r²SCAN predicts that W_Ga defect near the interface between amorphous Al2O3 and the amorphous InGa3Zn2O8 beneath it (at a depth of 0.6 Å in amorphous InGa3Zn2O8 from interface 1, 4-fold coordinated by O) (remark: one site in one model; one charge is only metastable; the glass itself may hold the carrier; includes a wider rearrangement of the stack; a lower state of another sort isn't counted; not converged with the cell's size) has an Et − Ev (+3/+2), a-InGa3Zn2O8 of 2.66 eV and an Et − Ev (+3/+1), a-InGa3Zn2O8 of 2.42 eV. HISS gives an O vacancy with added NH near the interface of amorphous HfO2 on amorphous InGa3Zn2O8 (0.7 Å into the amorphous InGa3Zn2O8 from interface 1) (remark: one site in one model; a metastable level in HSE06; the glass itself may hold the carrier; the passivant doesn't stay bonded at the defect; includes a wider rearrangement of the stack; the same calculation in HSE06 missed its lab check) an Et − Ev (+5/+4), a-InGa3Zn2O8 of 3.75 eV.